Computed values

1. rhombohedral Hg3In2Se3S3(11-20) slab [R3, No. 146]: r²SCAN+rVV10 surface energy 0.35 J/m2
2. rhombohedral Ni3Ir2(0001) slab [R-3m, No. 166]: r2SCAN surface energy 2.10 J/m2
3. tetragonal OsPdAl2(103) slab [P4/mmm, No. 123]: r2SCAN surface energy 2.13 J/m2
4. tetragonal ordered Ga0.5Al0.5P(112) slab [P-4m2, No. 115]: r2SCAN surface energy 0.98 J/m2
5. alpha-sodium trioxovanadate(V), (31-1) surface plane: r2SCAN surface energy 0.49 J/m2
6. triclinic Zn8Ge4Si4P15N(01-2) slab [P1, No. 1]: r2SCAN surface energy 0.91 J/m2
7. tetragonal AgCu2SbTe4(112) slab [I-42m, No. 121]: r2SCAN surface energy 0.28 J/m2
8. orthorhombic Zr2TiN(011) slab [Immm, No. 71]: r2SCAN surface energy 2.18 J/m2
9. Ba3SiS5 [Pnma], (021) surface: r²SCAN+rVV10 surface energy 0.61 J/m2
10. hexagonal MnFeAl(10-12) slab [P6_3/mmc, No. 194]: r2SCAN surface energy 1.85 J/m2
11. InGaO2 [Ima2], (121) surface: r2SCAN surface energy 0.57 J/m2
12. hexagonal Gd3CoAl3Si2(11-21) slab [P-62m, No. 189]: r2SCAN surface energy 1.39 J/m2